Calculated properties

DFT (r2SCAN) gives Y2ZrGa9 (space group P4/mmm) an imaginary part of the dielectric constant due to interband transitions at 3 eV of 15 and an imaginary part of the dielectric constant due to interband transitions at 5 eV of 7.5.
r2SCAN+rVV10 predicts that PuO<sub>2</sub>(IO<sub>3</sub>)<sub>2</sub> (space group P2<sub>1</sub>/c, monoclinic) has a magnetization of 0.14 T.